Computed values

Calculations on a Zn atom (bonded to 4 O; 2.77 Å from the defect) at interstitial H (charge -1; as H on metal; nearest metals Ga at 1.5 Å, Ga at 2.5 Å, Zn at 2.8 Å, Ga at 3.3 Å and Ga at 3.4 Å) in low-density a-InGaZnO$_4$ model with ρ = 5.53 g·cm⁻³ with HSE06 on r2SCAN geometries (remark: such values missed their lab check; a learned potential made the glass; usually not the lowest form at this charge; includes a lasting rearrangement of the glass) yield a zinc-67 quadrupolar coupling C_Q of -15.0 MHz.